According to DFT-HSE06, interstitial Au in amorphous LaAlO3 (remark: this method failed its lab check; a learned potential made the glass; the carrier often lies away from the defect) has a standard deviation over sites of the +3/+2 transition level above the valence band edge of 0.27 eV and a standard deviation over sites of the +3/+1 transition level above the valence band edge of 0.12 eV. At the DFT-HSE06 level, interstitial Ag in amorphous Ta2O5 (remark: this method failed its lab check; a learned potential made the glass; the carrier often lies away from the defect) shows a standard deviation over sites of the +1/0 transition level above the valence band edge of 0.13 eV, a standard deviation over sites of the 0/-1 transition level above the valence band edge of 0.45 eV and a standard deviation over sites of the +1/-1 transition level above the valence band edge of 0.17 eV.